Rb3Ga2As2 [R-3m], (01-18) surface by r²SCAN+rVV10 => vacuum work function 2.6 eV